We ran r2SCAN+U+rVV10 on Mn2Li2Cl7 (#12) and found that its mean Bader atomic volume of lithium is 4.0 Å³, its mean Bader atomic volume of manganese is 11.5 Å³ and its mean Bader atomic volume of chlorine is 32.4 Å³. We ran r2SCAN on RhSr2Ge2 (#12) and found that its rhodium 4d occupation number per atom is 8.5, its band center ε_4d − E_F of occupied Rh states is -2.52 eV, its germanium 4s occupation number per atom is 1.6, its band center ε_4s − E_F of occupied Ge states is -8.38 eV, its germanium 4p occupation number per atom is 3.4 and its band center ε_4p − E_F of occupied Ge states is -2.19 eV. When In5YCa4 (#123) is calculated with r2SCAN, the K_0 is 42 GPa. When Zn5Ni6Nb (#10) is calculated with r2SCAN, the ω_p is 2.79 eV, the rms band velocity at the Fermi level is 2.84 ×10⁵ m/s, the λ × ρ_0 is 21.1 ×10⁻¹⁶ Ω m², the ω_p,min is 2.27 eV, the maximum Drude plasma frequency is 3.48 eV and the ρλ product along the best axis is 15.0 ×10⁻¹⁶ Ω m².